Simulation summary

Kr (space group Fm3̄m, No. 225), under biaxial strain of +2% in the (111) plane; rVV10; orientationally averaged effective hole mass (harmonic average) 1.671 mₑ; strain energy Es 0.550 meV atom⁻¹; ⟨σ∥⟩ (tension positive) 0.210 GPa
CO₂-I, under an applied pressure of 1.5 GPa; rVV10; orientationally averaged effective hole mass (harmonic average) 3.649 mₑ
Al2B2N3As (space group Imm2); r2SCAN+rVV10; orientationally averaged effective hole mass (harmonic average) 0.558 mₑ
C₁₄H₁₂N₂O₄ (space group P1̄, No. 2), under an applied pressure of 3 GPa; HSE06+D3(BJ) (remark: doubtful); orientationally averaged effective hole mass (harmonic average) 4.064 mₑ
C₄H₈N₃O₄As (space group P1, No. 1); N12 (remark: doubtful); orientationally averaged effective hole mass (harmonic average) 5.672 mₑ
LaTlSe₂ (space group R3̄m, No. 166); r²SCAN; orientationally averaged effective hole mass (harmonic average) 0.360 mₑ; Voigt–Reuss–Hill shear modulus 20.55 GPa; VRH Young's modulus 52.31 GPa; C11 70.34 GPa; C12 22.86 GPa
ZrSiC2 (space group P63mc); PBEsol; orientationally averaged effective hole mass (harmonic average) 0.743 mₑ
Sn₂ZrPbO₆ (space group P4mm, No. 99), under an applied pressure of 5 GPa; LDA; orientationally averaged effective hole mass (harmonic average) 0.731 mₑ
HfZr2S5Te (space group P1), -2% biaxial strain in the (001) plane; r2SCAN+D3(BJ); orientationally averaged effective hole mass (harmonic average) 0.359 mₑ; strain energy Es 9.471 meV atom⁻¹; ⟨σ∥⟩ (tension positive) -3.153 GPa
CdBiO2F (space group P21/m); rev-vdW-DF2 (remark: doubtful); orientationally averaged effective hole mass (harmonic average) 1.367 mₑ
Lu₃CuO₆ (space group P1̄, No. 2), [010] axis strained by +3%, remaining dimensions unchanged; r²SCAN (remark: doubtful); orientationally averaged effective hole mass (harmonic average) 1.363 mₑ
C6H11F6N2P (space group P21/c), at 2 GPa; rVV10 (remark: doubtful: two programs disagree under rVV10); orientationally averaged effective hole mass (harmonic average) 6.345 mₑ
Xe (space group P6₃/mmc, No. 194); PBEsol+D3(BJ); orientationally averaged effective hole mass (harmonic average) 1.258 mₑ
Ca₂GeO₄ (space group Ama2, No. 40); SCAN; orientationally averaged effective hole mass (harmonic average) 1.196 mₑ
LiMgFeO3 (space group Imm2), +0.75% uniaxial strain along [001]; r²SCAN (remark: doubtful); orientationally averaged effective hole mass (harmonic average) 1.495 mₑ
C₄H₆N₂S₂Pb (space group Pmmn, No. 59); rVV10; orientationally averaged effective hole mass (harmonic average) 1.165 mₑ; Voigt–Reuss–Hill shear modulus 5.82 GPa; VRH Young's modulus 15.20 GPa; Voigt-Reuss-Hill Poisson ratio ν_VRH 0.307
InAl₃AsPSb₂ (space group I2₁2₁2₁, No. 24); PBEsol; orientationally averaged effective hole mass (harmonic average) 0.174 mₑ
PbZrSe₃ (space group Pnma, No. 62); GLLB-SC; orientationally averaged effective hole mass (harmonic average) 0.919 mₑ
B₃Al₄As₆P (space group Imm2, No. 44); r²SCAN; orientationally averaged effective hole mass (harmonic average) 0.276 mₑ
C₆H₁₄O₅ (space group C2, No. 5), under an applied pressure of 3 GPa; HLE16 (remark: doubtful); orientationally averaged effective hole mass (harmonic average) 2.791 mₑ
LiIrSi₂O₆ (space group R3, No. 146); vdW-DF3-opt1 (remark: doubtful); orientationally averaged effective hole mass (harmonic average) 3.899 mₑ
MgPb2Zn3Te6 (space group P3m1); PBEsol+D3(BJ); orientationally averaged effective hole mass (harmonic average) 0.459 mₑ
PbIn2O4 (space group Fd-3m); BEEF-vdW; orientationally averaged effective hole mass (harmonic average) 1.495 mₑ; Voigt–Reuss–Hill shear modulus 25.00 GPa; VRH Young's modulus 69.66 GPa; C11 137.6 GPa; C12 94.56 GPa
TeP₂O₆F₂ (space group P3̄, No. 147); r2SCAN+rVV10; orientationally averaged effective hole mass (harmonic average) 2.850 mₑ